| Formula | System | Functional | Remark | r(H–H) within the adsorbate [angstrom] |
|---|---|---|---|---|
| H2/Ir(111) precovered with hfac at a density of 2.5 nm⁻² | 1.61 nm² cell, hfac: hexafluoroacetylacetonate | rev-vdW-DF2 | an adsorbed state may be short-lived; only a state on top of the layer, and a chemisorbed one may have been missed; it may split as it lands | 0.75 |